Computed values

| Formula | Space group | Case | Functional | Remark | Result |
|---|---|---|---|---|---|
| FePt2Zn | P4/mmm | (110) surface, 3.9 Å film | r2SCAN | doubtful | spin polarisation near the Fermi level -51.00 % |
| Ni9Ti2Zn | P4/mmm | neutral vacant Ti site, 48-atom cell | PBEsol | - | spin polarisation near the Fermi level -25.17 % |
| GdNiO3 (gadolinium nickelate) | R-3c | - | HSE06 | - | spin polarisation near the Fermi level 100 %; largest spin moment on one atom 6.936 μB |
| NiCu3 | P4/mmm | neutral Ni vacancy, 32-atom cell | r2SCAN | - | spin polarisation near the Fermi level -20.75 %; net spin moment of the cell 1.583 μB; largest spin moment on one atom 0.522 μB |
| BaMnIrAs2 | I-4m2 | (100) surface, 3.9 Å film | PBEsol | not the ground state; doubtful | spin polarisation near the Fermi level -34.76 % |
| IrO5Ti2 | C2/m | (100) surface, 9.6 Å film | r2SCAN | doubtful | spin polarisation near the Fermi level 27.17 % |
| CoCu5Al4 | C2/m | (010) surface, 5.9 Å film | HSE06 | doubtful | spin polarisation near the Fermi level -10.93 % |
| fluorite plutonium dioxide | - | neutral vacant O site, 24-atom cell | r2SCAN | doubtful | spin polarisation near the Fermi level 99.99 % |
| Sc2Co3Si | P63/mmc | (10-10) surface, 4.3 Å film | HISS | doubtful | spin polarisation near the Fermi level 26.73 % |
| Sc5MnCu4 | P4/mmm | (110) surface, 6.7 Å film | HISS | doubtful | spin polarisation near the Fermi level 2.14 % |
| BiO2Y2 | I4/mmm | substitutional Er on the Y site, 1 in 10 | PBEsol | - | spin polarisation near the Fermi level -63.74 %; net spin moment of the cell 2.672 μB; largest spin moment on one atom 2.605 μB |
| Br2ITi | Ama2 | - | optPBE-vdW | doubtful | spin polarisation near the Fermi level 21.06 % |
| EuMg2 | P6_3/mmc | (10-10) surface, 10.8 Å film | PBEsol | - | spin polarisation near the Fermi level 30.83 %; largest spin moment on one atom 7.113 μB |
| CrIr6Ti | P-6m2 | neutral Cr antisite on the Ir site (site 2 of 2), 24-atom cell | HSE06 | - | spin polarisation near the Fermi level 18.89 %; largest spin moment on one atom 3.152 μB |
| Mo4Ni3 | Cmmm | substitutional Mn on the Mo site (15-fold site), 1 in 16 | r2SCAN | - | spin polarisation near the Fermi level -2.13 %; net spin moment of the cell 9.607 μB; largest spin moment on one atom 3.770 μB |
| Fe5Ni2PdPt2 | Pmmm | (110) surface, 8.5 Å film | PBEsol | doubtful | spin polarisation near the Fermi level -59.36 % |
| Ni3Sr2 | - | slab model of the (100) surface, about 8 Å thick, with Ba for the outermost Sr | HSE06 | - | spin polarisation near the Fermi level -14.41 %; largest spin moment on one atom 0.736 μB |
| Fe9LaY2 | R-3m | - | BEEF-vdW | - | spin polarisation near the Fermi level -48.20 %; largest spin moment on one atom 2.428 μB |
| As4CoFe | P2/m | - | HSE06 | - | spin polarisation near the Fermi level 12.27 %; largest spin moment on one atom 0.870 μB |
| Al2Fe5Si | Fmmm | substitutional In on the Si site, 1 in 4 | PBEsol | doubtful: the run may have ended in a false, metastable or unconverged electronic or spin state | spin polarisation near the Fermi level 8.55 % |
| Ag3AlCo2Cu2 | P4mm | - | r2SCAN | doubtful | spin polarisation near the Fermi level -11.45 % |
| Sc2C | P-3m1 | Fe substituting for Sc, 1 in 18 | r2SCAN | - | spin polarisation near the Fermi level -19.58 %; net spin moment of the cell 1.226 μB; largest spin moment on one atom 2.884 μB |
| Heusler MnCo2Si | Fm-3m | In substituting for Mn, 1 in 8 | r2SCAN+rVV10 | doubtful: the average over energy may be far from the value at the Fermi level itself, and can even change the other way | spin polarisation near the Fermi level 73.18 % |
| CoRh3 | P6_3/mmc | substitutional Pt on the Rh site, 1 in 18 | PBEsol | - | spin polarisation near the Fermi level 2.17 % |